First-principles data

Calculations on As2GaIn2P (Cm, monoclinic) (+2% biaxial (001) strain at constant perpendicular cell length) with SevenNet-l3i5 (machine-learned potential) yield a min. optical phonon freq. at Γ (imag. as negative) of 67.73 cm-1.

Calculations on Al4N5Y (R-3m, rhombohedral) (biaxial ε∥ = +2%, (10-10) plane) with DFT (PBE) yield a calculated lowest direct bandgap of 1.243 eV.

Calculations on δ′-dititanium nitride (biaxial ε∥ = -1.5%, (001) plane) with DFT (PBEsol) yield a (001) out-of-plane strain of 0.872 %.

Calculations on a sheet of GaNbO2Se2 with HSE06@PBE (remark: doubtful) yield an electron affinity χ of 4.21 eV.

Experimentally, Sn (I41/amd) has a shear modulus of 21 GPa (polycrystal, rolled). Experimentally, Sn (β, I41/amd) has a Young's modulus of 49.9 GPa (293 K). Calculations on Sn (P63/mmc) with DFT (PBEsol) yield a Hill-averaged shear modulus GH of 22.24 GPa, a polycrystalline Young's modulus (Hill) of 56.79 GPa, an elastic modulus C11 of 74.31 GPa, an elastic modulus C12 of 29.78 GPa, an elastic modulus C13 of 22.50 GPa and an elastic modulus C33 of 82.78 GPa.

Calculations on a sheet of BaBi2Te4 (lattice parameters set to PbBi2Te4 values) with DFT (PBEsol) yield an IP of 5.59 eV.

With PET-OMat-S (machine-learned potential), we obtain for PdFe (R-3m) a Hill-averaged shear modulus GH of 62.50 GPa, a polycrystalline Young's modulus (Hill) of 165.8 GPa, an elastic modulus C11 of 242.9 GPa, an elastic modulus C12 of 122.4 GPa, an elastic modulus C13 of 98.36 GPa and an elastic modulus C33 of 310.8 GPa.

With DFT (PBEsol), we obtain for Fe4Ru (Fmmm, orthorhombic) a formation energy of 0.14 eV/atom.

Calculations on BiPb (C2/m, monoclinic) with DFT (r2SCAN) yield a cell volume per atom of 34.0 Å³/atom.

Calculations on InGaTe2 (P-6m2) with DFT-LDA yield a formation energy of -0.31 eV/atom.

With HSE06@PBE, we obtain for a sheet of Sn2SSe a calculated Eg of 1.58 eV.

Calculations on a sheet of ZrS2 (-2% biaxial strain in its plane) with HSE06@PBE yield an electron affinity χ of 4.92 eV.

Calculations on Mo2N2TaW (P21/m, monoclinic) with DFT (PBEsol) yield a cell volume per atom of 12.0 Å³/atom.

Calculations on O2PbSTi (P4/mmm, tetragonal) with RPBE yield a cell volume per atom of 16.2 Å³/atom.

With DFT (PBEsol), we obtain for Cu2GaInO4 (P-3m1, trigonal) (remark: doubtful) a static k value of 10.1.

With DFT (r2SCAN), we obtain for O6Pb2SnTi (Pmm2, orthorhombic) (+1% axial strain in the [100] direction) a reciprocal of the direction-averaged inverse hole effective mass of 0.599 m₀, an E(ε) − E(0) of 0.781 meV atom⁻¹ and a stress along the uniaxial loading direction (positive for tension) of 1.890 GPa.

Calculations on Bi2O8TiW (C2, monoclinic) with DFT (PBE) yield a reciprocal of the direction-averaged inverse hole effective mass of 0.731 m₀.

Calculations on PtCoGeSi (Pm) (at 7.5 GPa) with DFT (PBEsol) yield a calculated Eg of 0.00 eV.

When LiNbO3 (trigonal, R3c) is measured, the band gap is 4.0 eV. With HSE06+D3(BJ), we obtain for paraelectric lithium niobate (R-3c, rhombohedral) a calculated Eg of 3.96 eV.

Calculations on BN (F-43m) with DFT (PBEsol) yield an electron effective mass m* of 0.38 m₀.

Calculations on AgCuMg (Imma, orthorhombic) with PET-MAD-S 1.6 (machine-learned potential) yield a formation energy of -0.08 eV/atom.

With PBE+U, we obtain for KNi2F7 (Cmmm) a cell length a of 6.194 Å, a b lattice parameter of 10.27 Å and a lattice parameter c of 3.899 Å.

Calculations on MgZnO2 (Pm) with rigid-ion Morse (force field) yield a cell volume per atom of 11.8 Å³/atom.

With PBE+D3(BJ), we obtain for F2NaRb (R-3m, rhombohedral) (lattice parameters set to CsNaF2 values) a calculated lowest direct bandgap of 5.119 eV.

Calculations on SbNbO4 (Cmmm) with DFT-LDA yield an electron effective mass m* of 0.21 m₀.

With DFT (PBEsol), we obtain for Li3SeS2 (P4/mmm) a cell volume per atom of 15.5 Å³/atom.

With DFT (PBEsol), we obtain for Mg4O8SiSn (F-43m, cubic) a static k value of 9.5.

With DFT-LDA, we obtain for Al3GaN6Y2 (P3m1, trigonal) (remark: doubtful) an average ε∞ of 7.911 and a n_avg (long-wavelength limit, mean over directions) of 2.813.

Calculations on SiSn (Pmma, orthorhombic) with MACE-MPA-0 (machine-learned potential) yield a cell volume per atom of 27.2 Å³/atom.

Calculations on O8SiSn3 (Cmmm, orthorhombic) (at a pressure of 5 GPa) with DFT-LDA yield a cell volume per atom of 10.7 Å³/atom.

Calculations on C2HfN2Nb3 (P-6m2, hexagonal) with MACE-MPA-0 (machine-learned potential) yield a B0 of 300 GPa.

With DFT (PBEsol), we obtain for rocksalt zirconium monoxide (Fm-3m, cubic) a calculated Eg of 0.00 eV.